We ran r²SCAN on PbHg2ZnF8 (P2/m) and found that its nearest-neighbour bond length d(Zn–F) is 2.03 angstrom, its nearest-neighbour bond length d(Hg–F) is 2.31 angstrom and its nearest-neighbour bond length d(Pb–F) is 2.46 angstrom.
We ran r²SCAN on In4Ag2Sc (P4/mmm, #123) and found that its worst-axis ρ0λ is 18.3 ×10⁻¹⁶ Ω m².
We ran HSE on BiAgTl2F6 (C2/m, #12) and found that its calculated Eg (direct) is 3.83 eV, its calculated band gap in the presence of spin-orbit coupling is 3.46 eV and its calculated min. direct gap (incl. SOC) is 3.58 eV.
When ZnNi2Nb2 (P4/mbm, #127) is calculated with r²SCAN, the worst-axis ρ0λ is 13.4 ×10⁻¹⁶ Ω m².